Calculated properties

Formula & Symmetry & Functional & Result \\
\hline
CsRbMg2Cl6 & Fm-3m & LDA & mean high-frequency relative permittivity 3.122; long-wavelength refractive index n$_∞$ averaged over polarisation directions 1.767; optical birefringence (extraordinary minus ordinary) 0.000 \\
CaSn2N2 & R-3m & vdW-DF2 & CBM effective mass 0.19 m0 \\